First-principles data

At the DFT-r2SCAN level, hexagonal Sc5Sn4 in P6_3/mcm shows a product of resistivity and electron mean free path along the least favourable axis of 53.7 ×10⁻¹⁶ Ω m².

At the DFT-r2SCAN level, Nb6MnRh in I4/mmm shows a product of resistivity and electron mean free path along the least favourable axis of 27.5 ×10⁻¹⁶ Ω m².

According to DFT-r2SCAN, ScZr2Cu3 in P4/mmm has a product of resistivity and electron mean free path along the least favourable axis of 16.7 ×10⁻¹⁶ Ω m².

According to DFT-r2SCAN, orthorhombic Ti3Al2Sn in Cmmm has a product of resistivity and electron mean free path along the least favourable axis of 27.6 ×10⁻¹⁶ Ω m².